DFT results

crystal & symmetry & case & functional & result \\
\hline
NdAlGe & I41md & (105) surface & r2SCAN & surface energy 1.08 J/m² \\
CuAlGeS$_{4}$ & No. 82 & gap: own, wavelength: 193, thickness: 500 & r2SCAN with independent particles and r2SCAN's gap & spread of the onset of absorption between polarisations 0.02 eV; absorption coefficient at 193 nm 92.06 per μm; limiting solar efficiency of a film 500 nm thick 14.2 %; electronic permittivity by independent particles 6.60 \\
TmIr3Ge7 & R-3c & - & r2SCAN & energy of formation -0.47 eV per atom \\
α-MnO$_{2}$(130) surface & - & - & r2SCAN+U & surface energy 1.12 J/m² \\